- tetragonal CuAg<sub>2</sub>GeS<sub>4</sub> (I-4), (110) surface, outermost layer S, subsurface AgGe and, on the other side, outermost layer S, subsurface AgCu: r²SCAN mean specific surface energy 0.47 J m⁻², mean surface stress (f<sub>xx</sub> + f<sub>yy</sub>)/2 (tension positive) 0.1 N/m
- orthorhombic Co<sub>2</sub>Zr<sub>6</sub>Sc (Immm), neutral missing Co atom (v<sub>Co</sub>), 4j, frac. coords. 0.5 0 0.12, μ_Co at the Co-rich limit: r²SCAN defect formation energy 0.85 eV
- rhombohedral SnBi<sub>2</sub>S<sub>4</sub> (R-3m): r²SCAN+rVV10 calculated minimum vertical gap between the valence and conduction bands 0.89 eV, calculated E<sub>gap</sub> with SO coupling 0.28 eV; vs experiment: SnBi2S4 (hexagonal): band gap 0.54 eV
- orthorhombic KN<sub>3</sub>H<sub>8</sub> (C222<sub>1</sub>), (110) surface, outermost layer H, subsurface H and NH<sub>3</sub>: r²SCAN+rVV10 occupied surface-state energy relative to the VBM 0.12 eV, mean of the two principal surface stresses (tension positive) 0.3 N/m